Computed values

| formula | functional | singlet energy relative to the triplet [kJ mol⁻¹] |
|---|---|---|
| gaseous Mo(NH2)2Cl2 | PW6B95-D3(BJ)//ωB97X-D3(BJ) | 14.5 |